{"formula": "(101) face of α-cristobalite (SiO2) bearing 4.9 single silanols (≡Si–OH) per square nanometre", "case": "reaction O-SiF3* + H2O → O-SiF2(OH)* + HF (co-reactant's ligand exchange; following O-H* + SiF4 → O-SiF3* + HF; the grafted Si is bonded to one O of the surface), simulation box cross-sectional area: 1.63 nm2", "xc": "r2SCAN+rVV10", "highest occupied level of the slab (before the step, relative to vacuum) [eV]": -8.27, "lowest unoccupied level of the slab (before the step, relative to vacuum) [eV]": -1.59, "change in the cell's outward dipole (at the transition state, from the surface before the step) [e Å]": -0.41}